Calculated properties

* gallium mononitride, Zn_Ga–B_Ga pair, charge 0, spin 1/2, about C1 symmetry, nucleus: Ga with 4 N at 1.92 to 1.94 Å, 1.93 Å from the atom with the most spin: HSE06 hybrid DFT (remark: the isotropic part lacks core polarization) ⁶⁹Ga isotropic hyperfine coupling -105 MHz, Ga-69 dipolar hyperfine constant A_dip (A∥ = A_iso + 2A_dip) -0.94 MHz
* gallium monoarsenide, Mn_Ga, charge -1, spin 5/2, about Td symmetry, nucleus: Ga with 4 As at 2.42 to 2.47 Å, 4.02 Å from the atom with the most spin, mean of 12 alike: HSE06 hybrid DFT (remark: the isotropic part lacks core polarization) ⁶⁹Ga isotropic hyperfine coupling 12.6 MHz, Ga-69 dipolar hyperfine constant A_dip (A∥ = A_iso + 2A_dip) 0.57 MHz
* monoclinic gallium sesquioxide, Vac_O–Li_Ga pair, charge +2, spin 1, on the Ga site with 4 O at a mean 1.84 Å and the O site with 3 Ga at a mean 1.91 Å, about Cs symmetry, nucleus: Ga with 4 O at 1.82 to 1.86 Å, 3.3 Å from the atom with the most spin: r2SCAN on HSE06 geometries (remark: the isotropic part lacks core polarization; in a test radical the isotropic part was over 25% off the all-electron value) ⁶⁹Ga isotropic hyperfine coupling -27.1 MHz, Ga-69 dipolar hyperfine constant A_dip (A∥ = A_iso + 2A_dip) 0.58 MHz
* hafnium zirconate (Pc), W_Hf–Ga_Hf pair, polar orthorhombic phase, Hf and Zr in alternate (001) planes, charge 0, spin 1/2, about C1 symmetry, nucleus: Ga with 6 O at 1.93 to 2.25 Å, part of the defect, 3.71 Å from the atom with the most spin: PBEsol on HSE06 geometries (remark: the isotropic part lacks core polarization) ⁶⁹Ga isotropic hyperfine coupling -0.53 MHz, Ga-69 dipolar hyperfine constant A_dip (A∥ = A_iso + 2A_dip) 0.31 MHz
* gallium monophosphide, H_i–Vac_P pair, charge +1, spin 1/2, about Cs symmetry, nucleus: Ga with 3 P at 2.34 to 2.37 Å, with the most spin: r2SCAN on HSE06 geometries (remark: this charge is never the stable one; the isotropic part lacks core polarization; in a test radical the isotropic part was over 25% off the all-electron value) ⁶⁹Ga isotropic hyperfine coupling 1157 MHz, Ga-69 dipolar hyperfine constant A_dip (A∥ = A_iso + 2A_dip) 71.5 MHz